{"formula": "Na₂PtH₂", "sg": "I4/mmm, No. 139", "xc": "PBEsol", "E_form [eV/atom]": -0.28}